Computed values

## trigonal NbMoCN (P3m1), O substituting for N (next to 6 Mo), 1 out of 8
GGA-PBE results
average DOS within approximately ±0.4 eV of the Fermi level: 0.410 states/eV per atom

## rhombohedral HoScSb2 (R-3m)
GGA-PBEsol results
ΔHf: -0.94 eV per atom

## rhombohedral KO3Br (R3m)
HSE06 hybrid DFT results
calculated minimum direct energy gap: 5.599 eV

## rhombohedral AgCuAl2 (R3m)
EAM (force field) results
cell volume per atom: 15.7 Å³ per atom

## GaAl2As2P (P3m1), (11-20) surface, 7.9 Å film
r2SCAN meta-GGA results
electron affinity: 4.10 eV

## trigonal NiAgIn3 (P3m1), (11-20)-oriented surface, film thickness 7.0 Å
DFT-LDA results
remark: doubtful: it includes the strain energy of another functional's geometry
specific surface energy: 0.94 J/m^2

## trigonal ordered MoS0.5SeTe0.5 (P3m1), neutral S on the Te site, simulation box of 24 atoms
rev-vdW-DF2 results
average outward movement of the atoms coordinating the defect site: -0.052 Å
maximum host-atom displacement: 0.054 Å

## rhombohedral InGaNAs (R3m), (11-20)-oriented surface, film thickness 7.1 Å
RPBE results
IP: 4.40 eV

## rhombohedral InAlO3 (R3m), neutral Al on the In site, 35-atom supercell, elemental reference states
r2SCAN meta-GGA results
remark: doubtful: it includes the strain energy of another functional's geometry
E_form: -2.70 eV

## monoclinic FeNi2Br6 (C2/m), freestanding sheet, 1L nanosheet
GGA-PBEsol results
magnetic moment: 0.89 Bohr magnetons per atom

## Mg3Zn2S5 (I4/mmm), neutral S vacancy (next to 5 Mg and 1 Zn), 50-atom cell, from the pure elements
PET-MAD-S 1.6+D3(BJ) (machine-learned potential) results
E_form: 3.59 eV

## tetragonal MgScSe2I (I-4m2)
rev-vdW-DF2 results
remark: doubtful
electron band mass: 0.60 m_0